r²SCAN gives Ni diffusion via vacancies in Cu (copper) (space group #225) (occupying the Cu lattice site, associated with a missing Cu atom) (remark: not checked against measurements) a migration energy for three-dimensional diffusion of 1.16 eV, a maximum saddle-point energy of the dopant-moving jumps, with the lowest dopant–vacancy pair as zero of 1.16 eV and a solute–vacancy binding enthalpy at 0 K (positive when the pair is bound) of 0.00 eV.

r2SCAN ΔSCF on r2SCAN+rVV10 geometries predicts that a C atom (in CH5AlN; bonded to 3 H and Al) of the adsorbed product of the step N-AlMe2* + NH3 → N-AlMe(NH2)* + CH4 (earlier: AlMe3 monomer binds at N-H and loses Me as CH4) on (0001)-oriented β-Si3N4 with surface concentrations of 6.0 × 10¹⁴ NH2/cm² and 6.0 × 10¹⁴ NH/cm² (adsorbed at a surface density of 0.67 × 10¹⁴ per cm²) (remark: its lab check passed, but had no case like this; the product may have lower forms) has a C 1s BE (vs. E_vac of the adsorbate-free surface, one-point calibration to experiment) of 287.39 eV.

HSE predicts that interstitial Cu inside the layer in free-standing monolayer InSe (remark: a shallow level, mostly set by the cell's size; depends on the cell's size; the same atoms are lower as another defect; such values missed their lab check) has a charge-state transition level (+/0) referenced to the VBM of 1.87 eV, a charge-state transition level (+/0) under the CBM of 0.40 eV and an ε(+1/0) vs. vacuum of -4.57 eV.

PBE0-D3(BJ)//ωB97X-D3(BJ) predicts that gaseous GaMe2(iBu) (name: isobutyldimethylgallium) (remark: not checked against measurements) has an IP_ad of 7.87 eV.

ωB97M-V/SMD//B3LYP-D4 predicts that Si–Ge bond scission in aqueous SiH2(GeH3)-GeH3, a molecular model of SiGe, by H2O with the aid of NH3 (3 additional explicit water molecules, 1 M etchant, direct pathway without adduct formation) (remark: this method missed its lab check; the change with temperature is unreliable; ωB97M-V's barriers for Ge and SiGe are far above those from measured etch rates) has a Gibbs free energy barrier at 80 °C (largest rise from the reactants or any preceding minimum) of 87.0 kJ mol⁻¹ and a log₁₀(k_TST/s⁻¹) per bond (80 °C, [etchant] = 1 M) of 0.0.

r2SCAN+rVV10 predicts that bis(cyclopentadienyl)ruthenium adsorbed on bare NiAl(110) (0.92 nm² cell) has a shift in the slab cell's dipole moment caused by adsorption (positive end towards vacuum counted as positive) of 0.28 e Å, an adsorption-induced work function change of -0.56 eV, a shift in the adsorption energy due to zero-point vibrations of 0.00 eV and an adsorption entropy ΔS_ads at 250 °C and 1 bar, harmonic approximation of -154 J/(mol K).

HSE gives L12 YPd3 (r2SCAN-relaxed structure) a ρ₀λ product (constant mean free path approximation) of 16.7 ×10⁻¹⁶ Ω m².

PBEsol + Landauer transport predicts that the bcc-Mo asymmetric 52.2° Σ75 (3 -4 0)/(2 -11 10) grain boundary with O impurities (lowest-energy solute arrangement identified, 5.37 per nm²) (remark: the same calculation in r2SCAN missed its lab check on pure metals' clean boundaries; a lower structure may exist) has a solute contribution to the specific grain boundary resistance of 0.231 fΩ m², an area-specific resistance of 1.14 fΩ m², an average reflection probability R for electrons incident from the (3 -4 0) grain of 58.3 %, an average reflection probability R for electrons incident from the (2 -11 10) grain of 57.7 % and a Landauer conductance per unit area of 0.5103 ×10¹⁵ S/m².

LAK + Landauer transport predicts that interstitial hydrogen at the Σ3 (112)[1-10] symmetric tilt grain boundary in RuAl with the CsCl structure (boundary loaded with 4.59 solute atoms per nm²) (remark: the same calculation in r2SCAN missed its lab check on pure metals' clean boundaries) has a solute contribution to the specific grain boundary resistance of -0.057 fΩ m², an area-specific resistance of 0.641 fΩ m², a mean electron reflection probability of 46.6 % and a Landauer conductance per unit area of 0.7277 ×10¹⁵ S/m².

PBEsol on r2SCAN+rVV10 geometries predicts that (Be + Ta)-doped rutile TiO2 (16-f.u. cell, Ti sites substituted with 1 Be and 2 Ta) (lowest-energy arrangement identified, zero stress, space group Cm (No. 8), axes of the ideal rutile cell with a ≤ b) (remark: not checked against measurements; the rutile cell is partly reconstructed; the rutile cell can't hold a distortion that may lower it) has a mean Born effective charge Z*_aa of Be of 2.34 e, a ⟨Z*_bb⟩ of Be of 1.84 e, a mean cc component of the Born effective charge tensor of Be of 2.54 e, a mean Born effective charge Z*_aa of Ti of 5.82 e, a ⟨Z*_bb⟩ of Ti of 5.93 e and a mean cc component of the Born effective charge tensor of Ti of 7.30 e.

transition-state theory with Eckart tunneling on PW6B95-D3(BJ)//ωB97X-D3(BJ) predicts that the gas-phase protolysis Ir(acac)(CO)2 + N2H4 → Ir(NH2NH)(CO)2 + Hacac (Hacac: acetylacetone (enol), acac: acetylacetonate) (remark: the same calculation in ωB97M-V missed its lab check on rates) has a log10 of the high-pressure-limit rate constant (cm³ molecule⁻¹ s⁻¹) at 100 °C of -27.1, a log10 of the high-pressure-limit rate constant (cm³ molecule⁻¹ s⁻¹) at 200 °C of -24.4, a log10 of the high-pressure-limit rate constant (cm³ molecule⁻¹ s⁻¹) at 300 °C of -22.6 and a log10 of the high-pressure-limit rate constant (cm³ molecule⁻¹ s⁻¹) at 400 °C of -21.3.

transition-state theory on optB88-vdW//r2SCAN+rVV10 (no better than guessing on published processes) gives the initial uptake of HfI4 after the inhibitor bis(dimethylamino)dimethylsilane (100 Pa; a full layer wherever it stays) on bare W(110) vs. amorphous Si3N4 (4.3 nm⁻² NH2, 4.3 nm⁻² NH) (precursor pressure at the surface 10 Pa) (remark: r2SCAN+rVV10 missed its lab check on sticking probabilities; first steps on ideal surfaces, not a film's selectivity; one patch of a glass that a learned potential made; the limits are for a further step that takes 1 s or no time; the slab has a lower form; this approach missed its lab check on selectivity; uptake on Si3N4 may be too high; uptake on W(110) is rough) a lower bound on log10(r_uptake on W(110) / r_uptake on Si3N4) at 150 °C of -15.8, a lower bound on log10(r_uptake on W(110) / r_uptake on Si3N4) at 250 °C of -13.7, a lower bound on log10(r_uptake on W(110) / r_uptake on Si3N4) at 350 °C of -12.2, an upper limit of log10 of the uptake rate on W(110) over that on Si3N4 at 150 °C of -7.8, an upper limit of log10 of the uptake rate on W(110) over that on Si3N4 at 250 °C of -7.3 and an upper limit of log10 of the uptake rate on W(110) over that on Si3N4 at 350 °C of -6.9.

r²SCAN gives a defect pair of N on the O site and O on the N site in sinoite (disilicon dinitride oxide) (charge 0, C1 symmetry, local vibrational mode: the highest of 2, an asymmetric Si-N-Si stretch) a fraction of the mode's kinetic energy localized on the defect's N atom of 0.76, a kinetic energy fraction of the mode localized on a Si neighbor at 1.59 Å from the defect N of 0.13 and a kinetic energy fraction of the mode localized on a Si neighbor at 1.63 Å from the defect N of 0.06.

one-shot HSE06 on r2SCAN+rVV10 orbitals and geometries gives an unsupported 8-cation-layer (101) slab cleaved from ferroelectric o-HfO2 (Pca21) (bulk P along [001], H2O surface density of 4 per 36 Å² on each of the two faces) (remark: not checked against measurements; it may have no barrier to the lower form; some molecules are loosely bound and turn easily; sensitive to the arrangement of H; only metastable) a Δ(E_vac − E_VBM) relative to the bare film (bulk VBM, mean of the two faces) of -0.18 eV.

PBE0-D3(BJ) on r2SCAN+rVV10 geometries predicts that the reaction Zr-O + H2 → Zr-H + H-O of one molecule with one Zr-O bond in non-crystalline ZrO2 (single typical site: bond length 2.13 Å, Zr under attack with 6 O neighbors, departing O with 3 Zr neighbors and angles to the bond of 110° and 143°) (remark: the same calculation in r2SCAN+rVV10 missed its lab check on reaction energies; a learned potential made the glass; other bonds change too; the search is unsure in glasses with a metal; the attacked bond doesn't fully break) has an energy of reaction from the separated gas molecule and glass, negative when energetically favored of 1.41 eV.

r2SCAN+rVV10//rev-vdW-DF2 gives the reaction SiClF* → SiCl* + F* on Si-terminated C54-TiSi2(111) (remark: not checked against measurements) a reaction energy E_rxn, non-interacting separate adsorbates of 0.41 eV.

r2SCAN+rVV10 gives an Al atom (in C4H10Al; bonded to 2 C, and to 2 Si of the surface) of reacted AlEt3 (split into C4H10Al (on Si) and C2H5 (on Si)) on clean Si(100)-p(2×2) with buckled dimers (adsorbed at a surface density of 0.85 × 10¹⁴ per cm²) (remark: other products may be lower) a bond distance R(Al–C) of 1.98 Å, a min. Al-Si bond length (to surface) of 2.58 Å, a d_max(Al–Si) to the surface of 2.65 Å and a height above the topmost non-hydrogen atom of the adsorbate-free surface of 1.6 Å.

PBEsol on rescaled r2SCAN geometries gives the defect pair formed by two off-centre F-on-Al substitutionals in Al (aluminum) (space group #225) (108-site supercell, 2.56 Å apart, on lattice sites 2.82 Å apart, sharing no host neighbours, one F beside 2 Al, one F beside 3 Al) (remark: the same calculation in r2SCAN missed its lab check on indium's pairs in Cu and Ag; takes r2SCAN's k-mesh correction, which is too large for this functional; may include binding to the vacancy beside F; the interaction reaches far, so further shells and periodic images may matter) a binding energy (positive for attraction) of 0.737 eV.

PBE0-D3(BJ)//ωB97X-D3(BJ) gives gaseous GeF4(SMe2) (name: (dimethyl sulfide)tetrafluorogermanium) (remark: not checked against measurements) a vertical ionisation energy (VIE) of 10.41 eV, an AIE (cation is a loosely bound fragment complex) of 8.76 eV, an electron affinity (adiabatic, anion in loosely held pieces) of 1.33 eV and a negative-ion vertical detachment energy (ion made up of loosely held fragments) of 3.94 eV.

HSE gives a regular O atom near the interface of amorphous HfO2 on amorphous In3GaZn2O8 (1.6 Å into the amorphous In3GaZn2O8 from interface 2, total charge +1, reaction: O-H → H on another O, sought towards the channel's middle) (remark: one path at one site in one model; the reactants have a lower arrangement; the products have a lower arrangement; not checked against measurements) an energy of reaction (final minus initial state) of 0.31 eV.

LDA gives Ca and V co-doped wurtzite AlN (16.7% and 8.33% of cation sites, respectively) (fully relaxed, single Al36Ca8V4N48 SQS) a longitudinal wave velocity along the c axis at constant electric displacement of 9.05 km/s.

scalar-relativistic r2SCAN gives an isolated neutral V–Kr atom pair (lowest-energy electronic state found) a HOMO energy at 0.25 Å of -2.05 eV, a HOMO energy at 0.3 Å of -3.41 eV, a HOMO energy at 0.35 Å of -3.09 eV, a HOMO energy at 0.4 Å of -2.42 eV, a HOMO energy at 0.45 Å of -2.24 eV and a HOMO energy at 0.5 Å of -2.30 eV.

LAK + Boltzmann transport with a constant relaxation time gives LaPd2Sb2 (space group P4/nmm) (r2SCAN structure) (remark: the same calculation in r2SCAN missed its lab check on Hall coefficients for a constant mean free path) a normal Hall coefficient at 295 K (low field along a, negative for n-type conduction) of 5.96 ×10⁻¹⁰ m³/C, an ordinary weak-field Hall coefficient at 295 K with the field along the c axis (negative for electron-like carriers) of -1.59 ×10⁻¹⁰ m³/C and a directionally averaged low-field Hall coefficient R_0 at T = 295 K of 3.44 ×10⁻¹⁰ m³/C.

HSE gives a Be-for-Al substitution in InAl7N8 (space group #8) (ordered alloy, 4b site with 4 N nearest neighbors at an average distance of 1.89 Å, chemical potentials set to those of the pure elements) (remark: not checked against measurements) a formation energy with the Fermi level at midgap of 2.15 eV, a stable charge state q at midgap E_F of -1 e, an energy of formation for net charge 0 with the electron chemical potential at the VBM of 3.42 eV and an energy of formation for net charge -1 with the electron chemical potential at the VBM of 4.42 eV.

PBE0-D3(BJ)//ωB97X-D3(BJ) gives the gas-phase dissociative electron attachment e⁻ + IrCl(NH2) → IrCl + NH2⁻ (remark: not checked against measurements; a ground state's spin is unsure) a thermodynamic energy threshold E_thr at 0 K of 2.92 eV.

r²SCAN gives diffusion of interstitial H in AlN (aluminum nitride) (path: the lowest for long-range travel along one line, charge -1) (remark: not checked against measurements) a minimum eigenvalue of ΔP_ij = P_ij(saddle) − ⟨P_ij(ground state)⟩, averaged over orientations, P being the elastic dipole tensor (positive for expansion) of -10.9 eV, a ΔP_2 (ΔP_1 ≤ ΔP_2 ≤ ΔP_3), principal values of the saddle-point elastic dipole minus the orientation-averaged ground-state dipole, positive = expansive of 7.1 eV and a largest eigenvalue of ΔP_ij = P_ij(saddle) − ⟨P_ij(ground state)⟩ averaged over orientations (positive for lattice expansion) of 7.1 eV.

r2SCAN+rVV10//rev-vdW-DF2 predicts that H2 on Ni/Si-terminated NiSi(111) in the presence of preadsorbed silicon (2.6 × 10¹⁴ atoms/cm²) (A = 1.16 nm²) (remark: the same calculation in rev-vdW-DF2 missed its lab check on clean surfaces) has an E_ads (negative if bound) of -0.06 eV and a coverage-induced change in adsorption energy from the clean surface (positive if weaker) of 0.00 eV.

ωB97M-V//ωB97X-D3(BJ) predicts that the gas-phase dissociation PMe2(NCO)⁻ (in loosely held pieces) → PMe2⁻ + NCO (remark: not checked against measurements; the ion is at best metastable; a dipole-bound anion wouldn't show in this basis) has a dissociation energy D_0 of 3.29 eV.

rev-vdW-DF2 predicts that decomposition of surface-bound CH3C(CH3)CH3 to CH3C(CH2)CH3* and H* on Ru/Si-terminated CsCl-type RuSi (110) has a d_TS(C-H), breaking bond of 1.60 Å, a magnitude of the imaginary frequency at the transition state in the rigid-slab approximation of 342 cm^-1, a q_ads(TS), net Bader charge of 0.09 e and a ΔE_ZPE‡ for the forward reaction of -0.22 eV.

optB88-vdW//rev-vdW-DF2 gives Si-terminated Mo3Si(110) with an adlayer of NO (A = 1.35 nm²) (remark: not checked against measurements) an average E_ads at 0.7 adsorbates/nm², negative for exothermic adsorption of -2.32 eV, an average E_ads at 3.0 adsorbates/nm², negative for exothermic adsorption of -2.31 eV, an average E_ads at 5.9 adsorbates/nm², negative for exothermic adsorption of -2.27 eV and an average E_ads at 8.9 adsorbates/nm², negative for exothermic adsorption of -2.15 eV.

r2SCAN ΔSCF on r2SCAN+rVV10 geometries predicts that a C atom (bonded to 3 H and C; C-C 1.54 Å) of intact adsorbed GaEt3 on bare non-crystalline InGaZnO4 (adsorbed at a surface density of 0.86 × 10¹⁴ per cm²) (remark: not checked against measurements; one small patch, and a learned potential made the glass; partly dissociated, with a bond stretched by over 18%; at best metastable, as a reacted form is lower) has a C 1s core-level shift (CLS) referenced to the C atom with 3 H and one C as neighbors in an isolated GaEt3 molecule of 0.60 eV, an initial-state part of the C 1s shift (relative to C bonded to 3 H and C in gaseous GaEt3) of 2.06 eV and a final-state (screening) part of the C 1s shift (relative to C bonded to 3 H and C in gaseous GaEt3) of -1.46 eV.

HSE06 on r2SCAN geometries predicts that an H atom (neighbours In at 1.78 Å (which has 4 O); nearest O at 2.69 and 2.78 Å) at an O vacancy holding two H (charge 0; as two H on metals; the missing O was bonded to 2 In and 1 Ga; nearest metals Ga at 1.9 Å, In at 2.1 Å, In at 2.2 Å, Ga at 3.6 Å and In at 3.7 Å) in indium gallium oxide (amorphous, 1 In per 1 Ga) (remark: such values missed their lab check, which had only other elements; a learned potential made the glass) has a C_Q(²H) of 0.051 MHz and an asymmetry parameter η of the electric field gradient tensor of 0.04.